Computed values

Ca2FeIr4Si3 (P-4m2) | r²SCAN+SOC | MAE/V: 3.01 MJ/m³ | magneto-crystalline anisotropy energy E_MCA: 3.2 meV per magnetic atom
NiPdPtZn (I-4m2) | r²SCAN+SOC | MAE/V: 1.55 MJ/m³ | magneto-crystalline anisotropy energy E_MCA: 0.52 meV per magnetic atom | magnetocrystalline anisotropy field μ₀H_A: 14 T | magnetic hardness parameter √(K/(μ₀M_s²)): 4.92 | theoretical limit of the magnetic energy product (BH)_max: 16 kJ/m³
MnSc2S4 (C2/m) | r²SCAN+SOC | MAE/V: 0.058 MJ/m³
Co4Pd2Pt (Cmmm) | r²SCAN+SOC | MAE/V: 0.17 MJ/m³ | magneto-crystalline anisotropy energy E_MCA: 0.023 meV per magnetic atom | magnetocrystalline anisotropy field μ₀H_A: 0.37 T
NiNb3Se6 (P6322) | r²SCAN+SOC | MAE/V: -0.037 MJ/m³ | magneto-crystalline anisotropy energy E_MCA: -0.046 meV per magnetic atom
FeVSe4 (Cm) | r²SCAN+SOC | MAE/V: 0.17 MJ/m³ | magneto-crystalline anisotropy energy E_MCA: 0.062 meV per magnetic atom
BiRuO4 (Cmcm) | r²SCAN+SOC | MAE/V: 0.68 MJ/m³ | magneto-crystalline anisotropy energy E_MCA: 0.33 meV per magnetic atom
Zr5Fe4Pd (P4/mmm) | r²SCAN+SOC | MAE/V: 0.30 MJ/m³ | magneto-crystalline anisotropy energy E_MCA: 0.081 meV per magnetic atom
LaRu3Ga2 (P6/mmm) | r²SCAN+SOC | MAE/V: 1.43 MJ/m³ | magneto-crystalline anisotropy energy E_MCA: 0.32 meV per magnetic atom | magnetocrystalline anisotropy field μ₀H_A: 14 T | magnetic hardness parameter √(K/(μ₀M_s²)): 5.05 | theoretical limit of the magnetic energy product (BH)_max: 14 kJ/m³
RhPdPt4 (Fddd) | r²SCAN+SOC | MAE/V: 0.39 MJ/m³ | magneto-crystalline anisotropy energy E_MCA: 0.22 meV per magnetic atom
CrMnRh2 (Cmmm) | r²SCAN+SOC | MAE/V: 0.039 MJ/m³ | magneto-crystalline anisotropy energy E_MCA: 0.0066 meV per magnetic atom
CoNi14Rh (Amm2) | r²SCAN+SOC | MAE/V: 0.38 MJ/m³ | magneto-crystalline anisotropy energy E_MCA: 0.027 meV per magnetic atom | magnetocrystalline anisotropy field μ₀H_A: 1.1 T